DFT results

hybrid DFT (HSE06) run on barium calcium tin oxide (BaCaSnO4) (space group Cmcm, orthorhombic) finished: lowest zone-center optical phonon frequency (negative if imaginary) = -158.8 1/cm
DFT (r2SCAN) run on Cd3FeCu2O6 (space group C2/m) finished: total magnetic moment per atom = 0.31 μB per atom
DFT (r2SCAN) run on magnesium zinc oxide (MgZn7O8) (space group P3m1, trigonal), -1.5% isotropic strain within the (0001) plane finished: strain energy per atom = 3.726 meV atom⁻¹, mean in-plane stress σ_∥ (positive = tensile) = -3.406 GPa
DFT (PBEsol) run on V3Nb3C2N4 (space group P3m1, trigonal) finished: second-order elastic constant C33 = 507.5 GPa, second-order elastic constant C44 = 160.2 GPa, polycrystalline Poisson's ratio ν (Hill average) = 0.282, polycrystalline longitudinal sound velocity = 8.419 km/s, speed of sound (shear waves, polycrystal) = 4.636 km/s, θ_D^el = 721.1 K